{"formula": "Hf2ReS3Se2Te", "sg": "Cm", "xc": "vdW-DF2", "remark": "doubtful: it includes the strain energy of another functional's geometry", "ΔE_mix vs. Cm Hf3S3Se2Te and Cm Re3S3Se2Te [meV atom⁻¹]": -45.97}